Calculated properties

Task: estimate the r²SCAN+rVV10 result for an unsupported 8-cation-layer Hf0.5Zr0.5O2 (001) slab cleaved from the monoclinic P21/c phase (Hf and Zr in alternate planes, with 2 H2O taken up on each face per 27 Å² cell) (remark: not checked against measurements; sensitive to the arrangement of H).
Answer: bulk-referenced out-of-plane strain between cation planes 1 and 2 (labeled from the higher-vacuum-level side) 1.1 %, bulk-referenced out-of-plane strain between cation planes 2 and 3 (labeled from the higher-vacuum-level side) 0.1 %, bulk-referenced out-of-plane strain between cation planes 3 and 4 (labeled from the higher-vacuum-level side) 0.1 %, bulk-referenced out-of-plane strain between cation planes 4 and 5 (labeled from the higher-vacuum-level side) 0.0 %, bulk-referenced out-of-plane strain between cation planes 5 and 6 (labeled from the higher-vacuum-level side) 0.0 % and bulk-referenced out-of-plane strain between cation planes 6 and 7 (labeled from the higher-vacuum-level side) 0.0 %

Task: estimate the r²SCAN-D4//ωB97X-D3(BJ) result for the reactant complex of the gas-phase reaction HN(CH3)2 + Si(OH)(OSiH3)3 → H2O + Si(OSiH3)3(N(CH3)2) (singlet; second reactant: a molecular model of a lone silanol; surface modeled: silica) (remark: not checked against measurements).
Answer: relative enthalpy at 298 K (vs. separated reactants) -26.3 kJ mol⁻¹

Task: estimate the scalar-relativistic ωB97M-V result for an isolated pair of neutral O and Cs atoms (lowest electronic state found, head-on collision, by centre-of-mass energy) (remark: not checked against measurements).
Answer: turning-point distance for a collision energy of 1000 eV 0.4769 Å and turning-point distance for a collision energy of 3000 eV 0.3107 Å

Q: What does r²SCAN+rVV10 give for atomic Cl adsorbed on Ge(100)-(2×1), with one H on each dimer atom (coverage 0.78 per nm²) (remark: a self-trapped state could be lower; the gap nearly closes, so it's sensitive to the cell and method)?
A: The surface deformation energy is 0.38 eV, the ΔE_int of the deformed adsorbate and slab is -2.14 eV, the non-local van der Waals contribution to the adsorption energy is -0.14 eV, the ΔZPE of adsorption is 0.02 eV and the highest harmonic ν̃ of the adsorbate is 196 cm⁻¹.

Task: estimate the DFT-HSE06 result for Cl on O's site next to interstitial H in α-Al2O3 in R-3c (in its lowest form at each charge) (remark: not checked against measurements).
Answer: defect level E(+2/0) − E_v, hydrostatic strain with ΔV/V₀ = -1.5% 5.210 eV, defect level E(+2/0) − E_v, hydrostatic strain with ΔV/V₀ = +1.5% 5.217 eV, CTL (+2/0) referenced to the valence band edge, -2% in-plane biaxial strain on (001) 5.338 eV, CTL (+2/0) referenced to the valence band edge, +2% in-plane biaxial strain on (001) 4.880 eV, CTL (+2/0) from the valence band edge at -1% strain, [100] uniaxial loading, most favourable orientation 5.235 eV and CTL (+2/0) from the valence band edge at +1% strain, [100] uniaxial loading, most favourable orientation 5.166 eV

Task: estimate the RPBE + transition-state theory with r²SCAN vibrations result for Zr2Si in I4/mcm (0.2 at.% excess Si) (remark: the same calculation in r2SCAN missed its lab check on diffusion in compounds; a lower path may exist).
Answer: diffusion activation energy Q in the c direction at 300 °C for net transport of entire formula units (not tracer diffusion) 3.61 eV, log10[D_f.u. (cm² s⁻¹)] for net mass transport, not tracer diffusion, at 100 °C, ∥ c -52.6, log10[D_f.u. (cm² s⁻¹)] for net mass transport, not tracer diffusion, at 300 °C, ∥ c -35.6 and log10[D_f.u. (cm² s⁻¹)] for net mass transport, not tracer diffusion, at 400 °C, ∥ c -30.8

Task: estimate the HSE06 at r²SCAN's lattice result for Fe on Ga's site next to P on N's site in wurtzite GaN in P63mc (charge +1, C3v symmetry, local vibrational mode: the highest of 2, mainly a stretch of Fe-P, in a phonon gap) (remark: its lab check passed, but had no case like this).
Answer: harmonic wavenumber 403 cm⁻¹

Task: estimate the r²SCAN+rVV10 result for (Zn, Zr)-codoped w-GaN with Zn on 16.7% and Zr on 16.7% of cation sites ((0001) film at 0% biaxial strain, one quasi-random Ga32Zn8Zr8N48 cell).
Answer: mean Bader charge on Ga atoms 1.65 e, mean Bader charge on Zn atoms 1.10 e, mean Bader charge on Zr atoms 2.30 e and mean Bader charge on N atoms -1.67 e

Task: estimate the TASK on r²SCAN geometries result for bulk Ge (Fd-3m) containing Si_Ge defects at a site fraction of 1.56% (6.8×10²⁰ cm⁻³) (periodic array of neutral dopants, at the undoped r2SCAN lattice, no spin-orbit coupling, conduction band edge taken at L) (remark: the same calculation in HSE06 missed its lab check; other states lie between the host-like edges; the band edge that is followed isn't the host's outermost in this method).
Answer: calculated ΔE_g on doping (host-like band edges) 0.013 eV

Task: estimate the r²SCAN+rVV10 result for the etch step (*O)3TiF + HCl(g) → (*O)2TiClF···*OH (HCl adding across the Ti-O back bond; Ti in place of the reacting Si atom) on SiO2(101) surface in the α-cristobalite phase with a silanol number of 4.9 OH/nm² (single silanols) (1.63 nm² cell) (remark: charges from the smooth valence density).
Answer: Bader charge on the reacting O in the TS -1.42 e, Bader charge on the reacting Ti in the TS 2.33 e, Bader charge on the reacting Cl in the TS -0.58 e and Bader charge on the reacting H in the TS 0.52 e

Task: estimate the DFT-r2SCAN result for the B interstitial (B_i) in diamond cubic Si in Fd-3m (charge -1, C1 but nearly Cs symmetry, local vibrational mode: the 2nd highest of 3, mainly a stretch of Si-B).
Answer: harmonic wavenumber 576 cm⁻¹, harmonic frequency calculated in the 64-atom host supercell with one k-point 593 cm⁻¹ and harmonic local-mode frequency with boron-10 substituted for the defect's boron-11 atom 595 cm⁻¹

Task: estimate the optB88-vdW//rev-vdW-DF2 result for an adlayer of atomic Cl on Si-terminated NiSi2(111) (1.15 nm² cell) (remark: not checked against measurements; the surface itself rearranges; may be far too high, as forms that rebuild the surface were set aside).
Answer: average formation energy per adsorbate with respect to Cl2 gas, 12.2 adsorbates/nm² -1.52 eV and average formation energy per adsorbate with respect to Cl2 gas, 13.0 adsorbates/nm² -1.36 eV

Q: What does DFT-PBEsol give for Nd-doped polar orthorhombic ZrO2 (Pca2₁) with Nd on 6.25% of cation sites and charge-compensating vacancies on 1.56% of O sites (stress-free, one quasi-random Zr30Nd2O63 cell, uniform polarization reversal with oxygen crossing the cation planes, through Pbcm) (remark: the same calculation in r2SCAN+rVV10 missed its lab check; real films switch at far lower fields)?
A: The E_c (intrinsic, max. path slope, forward) is 15.1 MV/cm and the homogeneous-switching coercive field from the path's steepest slope, backward is 14.5 MV/cm.

Q: What does transition-state theory on RPBE//r²SCAN+rVV10 give for the reaction O-H* + MoO2Cl2 → O-MoO2Cl* + HCl (first ligand exchange) on anatase TiO2(001) ALD starting surface with 4.7 terminal hydroxyls (OH) per nm² (1.28 nm² cell) (remark: r2SCAN+rVV10 missed its lab check on barriers; the products lie above the transition state)?
A: The decadic logarithm of the rate per available site in 1/s, from the gas phase over the barrier, at 1 Torr and 100 °C is -9.8, the decadic logarithm of the rate per available site in 1/s, from the gas phase over the barrier, at 1 Torr and 200 °C is -7.9, the decadic logarithm of the rate per available site in 1/s, from the gas phase over the barrier, at 1 Torr and 300 °C is -6.6 and the decadic logarithm of the rate per available site in 1/s, from the gas phase over the barrier, at 1 Torr and 400 °C is -5.7.

Task: estimate the DFT-PBEsol result for Re2C in P6_3/mmc (remark: not checked against measurements).
Answer: spin-summed Fermi surface area 28.4 Å⁻², ⟨v_F⟩ 8.35 ×10⁵ m/s and Fermi-level DOS per atom 0.241 states/(eV atom)

Q: What does HSE06 on r²SCAN geometries give for a Zn atom (neighbours O at 1.91, 1.92 and 2.01 Å; H at 1.77 Å; nearest metal Zn at 3.13 Å; 1.77 Å from the defect) at an O vacancy holding two H (charge +1; as two H on metals; the missing O was bonded to 1 Ga and 2 Zn; nearest metals Zn at 1.8 Å, Ga at 2.2 Å, Zn at 2.5 Å, Zn at 3.3 Å and Ga at 3.7 Å) in underdense amorphous InGaZnO4 of density 5.53 g/cm³ (remark: a learned potential made the glass; the structure isn't a minimum in HSE06; this form is never the stable one in HSE06)?
A: The integrated s spin density within the atom's PAW sphere is -0.009 electrons, the p-orbital spin population in the atom's PAW sphere is 0.015 electrons and the atomic d spin population ρ_d within the PAW radius is 0.045 electrons.

Task: estimate the RPBE on r²SCAN geometries result for Ni solute in TaN in P-6m2 (rich limits set by the pure elements or spontaneous vacancies, ignoring other compounds) (remark: not checked against measurements).
Answer: equilibrium E_a for interstitial diffusion from the ground-state site, Ta-rich 7.14 eV and equilibrium E_a for interstitial diffusion from the ground-state site, N-rich 9.03 eV

Q: What does RPBE give for a 3-atom W cluster on TiN(111), with a full layer of O in the places of the next N, and H on one O in three (unreacted with the surface) (remark: the same calculation in r2SCAN+rVV10 missed its lab check; rests on an intact structure that is metastable against reacting with the surface; an idealized termination; the flat form isn't level)?
A: The energy of the heaped or upright form less the flat-lying form is 0.03 eV.

Q: What does r²SCAN + SOC give for B2 PdBe in Pm-3m (r2SCAN structure) (remark: the lattice has imaginary phonons at 295 K in one or more functionals)?
A: The Sharvin conductance per unit area through the (001) plane is 0.922 ×10¹⁵ S/m², the Sharvin conductance per unit area through the (110) plane is 0.918 ×10¹⁵ S/m² and the Sharvin conductance per unit area through the (111) plane is 0.955 ×10¹⁵ S/m².

Task: estimate the ωB97X-D3(BJ) result for gaseous NiOCl⁺ (singlet, rearranged, cation of: chlorooxonickel) (remark: lacks the spin-orbit correction).
Answer: Ni-O internuclear distance 1.929 Å, Ni-Cl internuclear distance 3.110 Å and angle between the Ni–Cl and Ni–O bonds 24 deg

Q: What does HSE06 on r²SCAN geometries give for InGaZnO4 (R3m) with Se on 2.78% of the O sites (1.4×10²¹ cm⁻³) (crystal with Ga and Zn in separate layers, periodic array of neutral dopants, site beside 1 Ga and 3 Zn, at the undoped r2SCAN lattice, site symmetry m, no spin-orbit coupling) (remark: not checked against measurements; another form is close in energy, and other methods may prefer it)?
A: The v_doped/v_undoped (conduction band velocity, supercell folding corrected, at the filling level for one electron per dopant) is 1.01, the fraction of spectral weight remaining in the unfolded conduction band at the one-electron-per-dopant filling level is 95 %, the relative Se weight in conduction-band states at the one-electron-per-dopant filling level is 1.7 % and the percentage contribution of the replaced atom to the undoped conduction band, at the level it would fill to if each dopant gave one electron is 1.2 %.

Q: What does CCSD(T)//ωB97X-D3(BJ) give for dissociative ionization of gas-phase GeF2Cl2 by electron impact to give GeF2Cl⁺ + Cl + 2e⁻ (remark: not checked against measurements)?
A: The thermochemical onset at 0 K is 13.34 eV.

Q: What does r²SCAN+rVV10//rev-vdW-DF2 give for the reaction CH3CHCHN(CH3)CH3* → N(CH3)2* + CH3CHCH* on Ni/Si-terminated NiSi(111) (remark: not checked against measurements)?
A: The reaction energy relative to isolated adsorbed species, without coadsorbate interactions is -1.01 eV.

Q: What does DFT-r2SCAN give for the substitutional Ti-P pair (both on Cu sites) in Cu in Fm-3m (108-site supercell) (remark: this method missed its lab check on indium's pairs in Cu and Ag)?
A: The binding energy of the lowest-energy configuration found (positive = attractive) is 0.303 eV.